Calculated properties

Within r2SCAN+rVV10, a surface O atom (bonded to 2 H and Zn; donating an H bond to Cl, donating an H bond to O; 0.7 Å above the adsorbate-free surface's top heavy atom) beside reacted SiHCl3 (split into Cl2HSi (on O) and Cl (on Zn)) on hydroxylated w-ZnO(0001) with a bridging OH coverage of 5.6 nm⁻² (coverage 0.92 × 10¹⁴ cm⁻²) (remark: the slab has an unscreened polarization field; other products may be lower) is found to have a min. O-H bond distance of 0.98 Å, a distance from O to its farthest bonded H neighbor of 1.00 Å, a d(O–Zn) of 2.07 Å, a d(H···Cl) of the donated H-bond of 2.32 Å and a d(H···O) of the donated H-bond of 1.69 Å.